free-standing (001) slab of polar orthorhombic (Pca21) HfO2 with 6 cation layers, polar axis along c, 4 H2O adsorbed on each surface and 1 H⁺ transferred from the positive to the negative surface per 26 Å² cell; HSE06 on r2SCAN+rVV10 geometries (remark: this method missed its lab check; some molecules are loosely bound and turn easily; sensitive to the arrangement of H; the k-mesh can miss a band edge); IE from the bulk valence band edge (P⁺ face): 7.44 eV; bulk-referenced ionization potential of the negatively polarized surface: 7.37 eV
free-standing (010) slab of polar orthorhombic (Pca21) Hf0.5Zr0.5O2 with 6 cation layers, bare slab in a 2×1 supercell, with c as the polar axis and Hf planes alternating with Zr planes; one-shot HSE06 on r2SCAN+rVV10 orbitals and geometries (remark: not checked against measurements; the k-mesh can miss a band edge); mean ionization potential (IP) of the top and bottom surfaces: 8.84 eV; depth of the conduction band minimum below the vacuum level, averaged over both faces: 3.45 eV; computed electronic band gap (counting any surface states): 5.40 eV
free-standing (101) slab of polar orthorhombic (Pca21) ZrO2 with 8 cation layers, polarization along c, 2 F⁻ adsorbed on the positive surface and 2 O replaced by F on the negative surface per 37 Å² cell; r2SCAN+rVV10 (remark: the same calculation in HSE06 missed its lab check; the k-mesh can miss a band edge); IE from the bulk valence band edge (P⁺ face): 7.67 eV; bulk-referenced ionization potential of the negatively polarized surface: 5.89 eV